Simulation summary

Crystal	Case	Method	Remark	Open-circuit longitudinal sound velocity along the c axis [km s⁻¹]
w-GaN:Lu with Lu at 16.7% of cation sites	(0001) film, εxx = εyy = 0%, single SQS cell (Ga40Lu8N48)	r²SCAN	not checked against measurements	6.67
Zn-Zr co-doped wurtzite GaN with 25% Zn and 25% Zr on the cation sites	unstressed, disorder represented by a single Ga24Zn12Zr12N48 quasirandom cell	HSE	not checked against measurements	6.41
Zn-Ta co-doped wurtzite AlN with 33.3% Zn and 16.7% Ta on the cation sites	unstressed, disorder represented by a single Al24Zn16Ta8N48 quasirandom cell	LDA	linear only in small strains	6.58
w-GaN:La with La at 8.33% of cation sites	(0001) film, εxx = εyy = 0%, single SQS cell (Ga44La4N48)	LDA	not checked against measurements	7.40
w-AlN:Y with Y at 16.7% of cation sites	(0001) film, εxx = εyy = +3%, single SQS cell (Al40Y8N48)	r²SCAN	not checked against measurements	8.96
P6_3mc ZnS	fully relaxed cell	r²SCAN	not checked against measurements	6.07
wurtzite GaN with Dy on 4.17% of the cation sites	stress-free, one quasi-random Ga46Dy2N48 cell	GGA-PBEsol	not checked against measurements	7.53
w-AlN:Lu with Lu at 4.17% of cation sites	unstressed, disorder represented by a single Al46Lu2N48 quasirandom cell	r²SCAN	-	10.22
wurtzite GaN with Mg on 8.33% of the cation sites and Hf on 8.33% of the cation sites	(0001) film at 0% biaxial strain, one quasi-random Ga40Mg4Hf4N48 cell	LDA	not checked against measurements	7.27
Ca-Hf co-doped wurtzite AlN with 12.5% Ca and 12.5% Hf on the cation sites	unstressed, disorder represented by a single Al36Ca6Hf6N48 quasirandom cell	LDA	-	7.79
P6_3mc ZnO	-2% biaxial strain in the (0001) plane of the film	GGA-PBEsol	not checked against measurements	6.77
Ca-Ta co-doped wurtzite AlN with 33.3% Ca and 16.7% Ta on the cation sites	unstressed, disorder represented by a single Al24Ca16Ta8N48 quasirandom cell	HSE	-	6.03